B3LYP-D4/C-PCM with 12 explicit outer waters predicts that [Hg(NO3)(OH)(H2O)3](aq) (square pyramidal, singlet, ligand bound by 1 O; ligand, in any protonation state: nitrate) has an avg. d(Hg–O_ligand) of 2.161 Å, a ⟨r(Hg–O_OH)⟩ of 2.083 Å, a mean Hg–O(H2O) bond length of 2.656 Å, a number of H-bonds donated to outer-shell waters of 7 and a number of H-bonds accepted from outer-shell waters of 6.